## amorphous SiO₂ surface bearing 4.1 OH groups per nm², SiH2I2 adsorbed on a full inhibitor layer of (dimethylamino)trimethylsilane (bound by SiMe3(NMe2) + H* → SiC3H9* + C2H7N; 2.8 per nm²), 1.45 nm² periodic slab, gas held at 10 Pa
transition-state theory on ωB97M-V//r2SCAN+rVV10 results
remark: not checked against measurements; one patch of a glass that a learned potential made; the slab has a lower form; with estimated vibrations
log10 of the equilibrium fractional coverage by the intact molecule at 400 °C, ignoring reactions: -10.1

## amorphous HfO₂ surface bearing 6.7 OH groups per nm², tetrakis(dimethylamido)hafnium adsorbed on a full inhibitor layer of benzotriazole (bound by benzotriazole + OH* → C6H4N3* + H2O; 4.2 per nm²), less one molecule per cell,, 1.19 nm² periodic slab, gas held at 10 Pa
transition-state theory on ωB97M-V//r2SCAN+rVV10 results
remark: not checked against measurements; one patch of a glass that a learned potential made; with estimated vibrations
log10 of the equilibrium fractional coverage by the intact molecule at 250 °C, ignoring reactions: -7.4